Calculated properties

Mg-doped wurtzite BeO with Mg on 8.33% of cation sites, zero external stress, single Be44Mg4O48 SQS cell, concerted ferroelectric switching via layered hexagonal geometry by HSE06 on r2SCAN+rVV10 geometries → theoretical E_gap (at the transition state) 7.4 eV
Be-doped wurtzite ZnO with Be on 8.33% of cation sites, -2% biaxially strained (0001) film, disorder represented by a single Zn44Be4O48 SQS, concerted polarization flip through the flat-layered hexagonal structure by HSE06 on r2SCAN+rVV10 geometries → theoretical E_gap (at the transition state) 2.9 eV
tetragonal (P42/nmc) ZrO2 with Mg on 3.12% of the cation sites and Ta on 6.25% of the cation sites, stress-free, one quasi-random Zr29Ta2MgO64 cell by HSE06 on r2SCAN+rVV10 geometries (remark: not checked against measurements) → theoretical E_gap (counting any defect levels) 5.5 eV
bilayer of α-In2Se3-type Al2Se3 (fourfold side down) in AbBcA CbBaC stacking, bottom-up stacking notation, uppercase anions by rev-vdW-DF2 (remark: not checked against measurements; rough, as the gap is nearly or fully closed) → theoretical E_gap 0.1 eV
cation–anion co-doped tetragonal ZrO2 (P42/nmc) with Al on 6.25% of cation sites and H on 3.12% of anion sites, fully relaxed Zr30Al2O62H2 supercell, one special quasi-random structure by DFT-LDA (remark: not checked against measurements) → theoretical E_gap (counting any defect levels) 3.9 eV
perovskite (SrZrO3)_8 containing 1 Zr-site Y and 1 O-site F, lowest in energy of the arrangements tried, cell shape and volume relaxed, space group P1 by HSE06 on r2SCAN+rVV10 geometries (remark: not checked against measurements) → theoretical E_gap 5.2 eV
tetragonal (P42/nmc) ZrO2 with Ca on 6.25% of the cation sites and Ta on 12.5% of the cation sites, stress-free, one quasi-random Zr26Ta4Ca2O64 cell by HSE06 on r2SCAN+rVV10 geometries (remark: not checked against measurements) → theoretical E_gap (counting any defect levels) 5.3 eV
Be-substituted rocksalt CaO (4 Be_Ca per 16-f.u. cell), P1, one SQS, σ_ij = 0 by DD-PBE0 on r2SCAN+rVV10 geometries (remark: not checked against measurements) → theoretical E_gap 6.8 eV